r2SCAN+rVV10 shifted to the HSE06 gap gives NaPbInCl6 [P-31c] a n(0) of 1.88, a clamped-ion dielectric permittivity ε(∞) of 3.53, a refractive index n (λ = 589 nm) of 1.93, a long-wavelength birefringence of 0.014, a birefringence (λ = 589 nm) of 0.015 and a constringence of 23. r2SCAN+rVV10 shifted to the HSE06 gap predicts that Sr₃BrCl₅ [C2/m] has a n(0) of 1.63, a clamped-ion dielectric permittivity ε(∞) of 2.64, a refractive index n (λ = 589 nm) of 1.65, a long-wavelength birefringence of 0.031, a birefringence (λ = 589 nm) of 0.033 and a constringence of 45. r2SCAN shifted to the HSE06 gap predicts that SrRhSbO₆ [P312] has a n(0) of 2.67, a clamped-ion dielectric permittivity ε(∞) of 7.12, a long-wavelength birefringence of 0.769, a birefringence (λ = 589 nm) of 2.035, a threshold energy for direct absorption of 1 per micrometer of 1.47 eV and a calculated absorption onset energy minus bandgap of 0.08 eV. r2SCAN+rVV10 shifted to the HSE06 gap gives C₂₈H₃₂Cl₂MnN₈O₂ [P1̄] a n(0) of 1.68, a clamped-ion dielectric permittivity ε(∞) of 2.84, a refractive index n (λ = 589 nm) of 1.71, a long-wavelength birefringence of 0.135, a birefringence (λ = 589 nm) of 0.146 and a constringence of 38. r2SCAN+U shifted to the HSE06 gap predicts that Ba4Mn3O10 [Cmce] has a n(0) of 2.18, a clamped-ion dielectric permittivity ε(∞) of 4.75, a refractive index n (λ = 589 nm) of 2.27, a long-wavelength birefringence of 0.071, a birefringence (λ = 589 nm) of 0.077 and a constringence of 18. r2SCAN+U+rVV10 shifted to the HSE06 gap gives Rb₃NaCr₂Cl₉ [P3̄m1] a n(0) of 2.60, a clamped-ion dielectric permittivity ε(∞) of 6.74, a refractive index n (λ = 589 nm) of 1.50, a long-wavelength birefringence of 1.493, a birefringence (λ = 589 nm) of 0.969 and a threshold energy for direct absorption of 1 per micrometer of 0.52 eV. r2SCAN shifted to the HSE06 gap gives RhSi₃P₂ [P1] a n(0) of 3.88, a clamped-ion dielectric permittivity ε(∞) of 15.1, a refractive index n (λ = 589 nm) of 4.53, a long-wavelength birefringence of 0.221, a birefringence (λ = 589 nm) of 0.606 and a threshold energy for direct absorption of 1 per micrometer of 1.59 eV. r2SCAN shifted to the HSE06 gap gives V₂Fe₃Ge₂ [R3m] a n(0) of 5.12, a clamped-ion dielectric permittivity ε(∞) of 26.3, a refractive index n (λ = 589 nm) of 6.84, a long-wavelength birefringence of 0.086, a birefringence (λ = 589 nm) of 0.985 and a threshold energy for direct absorption of 1 per micrometer of 1.58 eV.